Simulation summary

DFT-r2SCAN run on BaAlGaB2O7 in R3, [11-20] axis strained uniaxially by +1.2% finished: c lattice constant = 24.81 Å, crystal density = 3.341 g/cm^3, mean NN distance = 1.565 Å, shortest center-to-vertex distance in the Ga coordination polyhedron = 1.748 Å, d_max from Ga to its first coordination shell = 1.868 Å, avg. transverse strain ε_T = -0.630 %
DFT-HSE06 run on CaS3 in Aea2 finished: atomic volume = 23 Å^3/atom
DFT-PBEsol run on KCu2SbSe4 in I-42m finished: calculated band-gap energy = 0.0 eV
DFT-PBEsol run on Au3CuCl4 in I-42m, using the Ag3CuCl4 cell parameters finished: lowest Γ-point phonon frequency excluding acoustic modes (imaginary reported as negative) = -69.31 cm⁻¹
HISS+SOC run on TiPt2S3Se3 in Cm, on the lattice of HfPt2S3Se3 finished: calculated minimum vertical band gap = 1.547 eV
DD-RSH-CAM run on AlB3N4 in P-43m, [110] axis strained uniaxially by -1.5% finished: calculated minimum vertical band gap = 5.684 eV
DFT-r2SCAN run on Hg5S3Te2 in I-4m2 finished: atomic volume = 30 Å^3/atom
DFT-r2SCAN run on Hg4S3Te in R3m, using the Cd4S3Te cell parameters finished: mean NN distance = 2.577 Å, average nearest-neighbor distance at the 4-coordinate Hg site = 2.624 Å